Computed values

At the r2SCAN level, cubic CuBC4N4 [#216] shows a shear modulus of 3.9 GPa and a Young's modulus of 11.3 GPa.
At the r2SCAN+rVV10 level, MgCd2ZnSe4 [I-4] shows a surface energy of the lowest termination of (001) of 0.63 J/m².
At the r2SCAN level, the point defect F_i in orthorhombic SrMg5Ge2 [#71] shows a binding energy of one added F atom of 5.08 eV, a volume that one added F atom takes up of 5.0 Å³ and a change of the cell's net moment with one F atom added of 0.00 μB.
According to r2SCAN, hexagonal Hf9Mo4Fe [#194] has a formation energy of -0.1 eV/atom.